compound; space group; system; functional; remark; lowest principal value of the saddle's elastic dipole less the ground state's orientation average (positive if it expands the crystal) [eV]; middle principal value of the saddle's elastic dipole less the ground state's orientation average (positive if it expands the crystal) [eV]; highest principal value of the saddle's elastic dipole less the ground state's orientation average (positive if it expands the crystal) [eV]
disilicon dinitride oxide (Si2N2O); Cmc2_1, no. 36; Na hopping between interstitial positions, path: the lowest for long-range travel along one line, charge +1; HSE06; not checked against measurements; 0.2; 0.4; 7.9